Simulation summary

[WC] Al2GeS(110) [I-42d], 9.9 Å film: conduction band minimum below the vacuum level = 4.50 eV
[rev-vdW-DF2] Sc3Hf4Zr4 [P-1], neutral Hf vacancy (next to 6 Hf, 1 Sc and 5 Zr), 44-atom cell: D(E) averaged from about 0.4 eV below to about 0.4 eV above E_F = 1.387 states/eV per atom
[SCAN+rVV10] Ti3InN(100) [C2/m], 17.7 Å film: D(E) averaged from about 0.2 eV below to about 0.2 eV above E_F = 0.764 states/eV per atom
[mTASK] fergusonite LaNbO4, substitutional Cd impurity at the Nb site (CdNb), 1 in 4: total magnetic moment per cell = 3 μ_B, largest atomic spin magnetic moment = 0.610 μ_B